WMoS4, sheet, +2.25% biaxial strain in its plane | GGA-PBE | total energy per atom referenced to zero strain: 14.57 meV per atom | mean normal membrane stress (tension positive): 3.490 N/m
cubic perovskite strontium titanate, +0.8% uniaxial strain along [111] | GGA-PBEsol | total energy per atom referenced to zero strain: 0.581 meV per atom | uniaxial stress (tension positive): 2.238 GPa
SiO$_2$ (silica) (#20), +3% uniaxial strain along [001] | WC (remark: doubtful: this method may have relaxed the cell to another structure than the given one) | total energy per atom referenced to zero strain: 1.721 meV per atom | uniaxial stress (tension positive): 2.098 GPa
CsKBr2 (P-3m1), -0.75% biaxial strain in the (0001) plane | GGA-PBEsol | total energy per atom referenced to zero strain: 0.372 meV per atom | average in-plane stress (tensile positive): -0.168 GPa
Au1 Ga2 Zn2 (#37), -0.5% biaxial strain in the (010) plane | GGA-PBE | total energy per atom referenced to zero strain: 0.459 meV per atom
As1 B2 Sb1 (#115), +2% biaxial strain in the (001) plane, other dimensions held | MACE-MPA-0+D3(BJ) (machine-learned potential) | total energy per atom referenced to zero strain: 11.28 meV per atom | average in-plane stress (tensile positive): 5.321 GPa
ordered TiGe$_{0.25}$Si$_{1.75}$ (#5), -1.2% uniaxial strain along [010] | PET-MAD-S 1.6 (machine-learned potential) | total energy per atom referenced to zero strain: 1.634 meV per atom | uniaxial stress (tension positive): -3.137 GPa
ordered InTe$_{0.375}$Se$_{0.375}$S$_{0.25}$ (#156), +3.6% shear strain between [11-20] and [0001] | PET-MAD-S 1.6+D3(BJ) (machine-learned potential) | total energy per atom referenced to zero strain: 1.062 meV per atom | τ: 0.308 GPa
Cs2SnCdI6 (P4/m), -0.75% biaxial strain in the (100) plane | AM05 (remark: doubtful: it includes the strain energy of another functional's geometry) | total energy per atom referenced to zero strain: -1.027 meV per atom
Nb2Ru4CuAl3 (Amm2), +1.6% biaxial strain in the (010) plane, other dimensions held | PET-MAD-S 1.6 (machine-learned potential) | total energy per atom referenced to zero strain: 9.375 meV per atom | average in-plane stress (tensile positive): 6.272 GPa
Fe3 Mn1 Ni4 (#139), +0.5% uniaxial strain along [001] | MEAM (force field) | total energy per atom referenced to zero strain: 0.164 meV per atom | uniaxial stress (tension positive): 0.910 GPa
TiMoN2 (P63/mmc), -1% biaxial strain in the (0001) plane | PET-OMAD-S (machine-learned potential) | total energy per atom referenced to zero strain: 3.922 meV per atom | average in-plane stress (tensile positive): -6.705 GPa
C1 Ti1 W1 (#156), +2% biaxial strain in the (10-10) plane | SevenNet-0 (machine-learned potential) | total energy per atom referenced to zero strain: 12.63 meV per atom | average in-plane stress (tensile positive): 7.670 GPa
ordered Ge$_{1.5}$Si$_{1.5}$N$_4$ (#6), +1.5% biaxial strain in the (100) plane | PET-MAD-S 1.6 (machine-learned potential) | total energy per atom referenced to zero strain: 6.216 meV per atom | average in-plane stress (tensile positive): 5.802 GPa
FeNi2 (Cmmm), -1.5% biaxial strain in the (100) plane | PET-OMat-S (machine-learned potential) | total energy per atom referenced to zero strain: 3.358 meV per atom | average in-plane stress (tensile positive): -3.386 GPa
ordered InP$_{0.6}$As$_{0.4}$ (#119), +1% uniaxial strain along [100], other dimensions held | GFN1-xTB (tight binding) | total energy per atom referenced to zero strain: 0.756 meV per atom | uniaxial stress (tension positive): 0.923 GPa